Pt3Sn/Pt(111) under −2% strain at 110 °C by RPBE -> d-band centre -2.43 eV, lowest exchange energy with the second layer 0.45 eV
Rh3Ni/Rh(111) (ε = −1%) by PBE -> d-band centre -1.91 eV, lowest exchange energy with the second layer -0.14 eV, overpotential of oxygen reduction 1.41 V, overpotential of hydrogen evolution 0.37 V
Cu/Ir(111) at +2% strain, 0 °C by PBE -> d-band centre -2.25 eV, lowest exchange energy with the second layer 0.82 eV, M-CO stretch of atop CO 420 cm⁻¹, CO coverage 0.51 ML